DFT results

formula  space group  system  theory  remark  E_vac − E_F [eV]
orthorhombic MnCo5Ga6 (001) surface  Immm, No. 71  12.0 Å thick film  DFT (PBEsol)  -  4.79
rhombohedral Mg3Au2Ag2 (0001) surface  R-3m, No. 166  20.1 Å thick film  r2SCAN meta-GGA  doubtful  3.84
tetragonal V5Mo4Rh (101) surface  P4/mmm, No. 123  11.9 Å thick film  HSE06 hybrid DFT  -  3.56
Zr2NbSe6  -  free-standing 2D crystal  rev-vdW-DF2  -  5.21
trigonal V2CS2  P-3m1, No. 164  free-standing 2D crystal, 2-layer slab  r2SCAN meta-GGA  -  5.60
orthorhombic RuCo4Ni (110) surface  Amm2, No. 38  5.3 Å thick film  DFT (PBEsol)  -  4.67
monoclinic PtPd5 (010) surface  C2/m, No. 12  16.5 Å thick film  r²SCAN+SOC  -  4.89
rhombohedral Sr2NiGe (11-20) surface  R3m, No. 160  4.2 Å thick film  r2SCAN meta-GGA  -  2.75
orthorhombic ZrTi2WN2 (010) surface  Amm2, No. 38  13.8 Å thick film  DFT (PBEsol)  -  3.59
cubic TiPdNiAl (110) surface  F-43m, No. 216  6.4 Å thick film  r2SCAN meta-GGA  -  4.25
orthorhombic La3PdGe3 (010) surface  Imm2, No. 44  10.8 Å thick film  r²SCAN+D3(BJ)-ATM  -  3.53
monoclinic MnAlB (010) surface  C2/m, No. 12  8.7 Å thick film  r2SCAN meta-GGA  -  4.61